First-principles data

A neutral Sc-on-Te antisite (site 1 of 3) in Sc5SiTe5 in P-1 (33-atom cell) was studied in r2SCAN, where its density of states within about 0.4 eV of the Fermi energy equals 0.469 states/eV per atom.

Within HSE12s, Au$_{2}$Ag$_{7}$(10-10) surface in P-62m (slab thickness = 6.9 Å) (remark: doubtful) is found to have a work function of 4.6 eV.

Within PBEsol, Hg$_{2}$GeTe$_{4}$ in Fmm2 is found to have a V/N of 33 A^3/atom.

Within r²SCAN-L, antimony on the silicon site in orthorhombic ZnSiN$_{2}$ in Pna2$_{1}$ (1-in-8 replacement) is found to have a total spin moment m$_{s}$ of the cell of 1 μB and a maximum site-projected spin moment of 0.186 μB.

Within HSE06, Ge$_{3}$C$_{2}$(110) surface in Imm2 (slab thickness = 11.4 Å) is found to have a calculated energy gap of 0.6 eV.

Within LDA, Ca$_{2}$AsH(100) surface in P4/nmm (slab thickness = 8.7 Å) is found to have an IP of 3.2 eV.

Within HISS, TaCoNiSi$_{3}$ in R3m (remark: doubtful: the average over energy may be far from the value at the Fermi level itself, and can even change the other way) is found to have a density of states within about 0.4 eV of the Fermi energy of 0.129 states/eV per atom.

Y$_{5}$SbBi$_{4}$ in I4/m was studied in MACE-MPA-0 (machine-learned potential), where its bulk modulus K equals 53 GPa.

Within r²SCAN+D3(BJ), a free-standing 2D crystal of InTe in R-3m (layer number N = 1) is found to have an EA of 3.8 eV.

The (11-20) surface of KTe in P63/mmc (8.3 Å film) was studied in HSE06, where its surface energy per unit area equals 0.2 J m-2.

Within PBEsol, YPt$_{4}$Ge(001) surface in Pmma (slab thickness = 20.5 Å) is found to have a work function of 3.9 eV.

Within v2-sregTM, V$_{2}$Pt$_{9}$Au in P4/mmm is found to have a density of states within about 0.4 eV of the Fermi energy of 0.900 states/eV per atom, a near-E$_{F}$ spin polarization of 29.86 % and a maximum site-projected spin moment of 0.815 μB.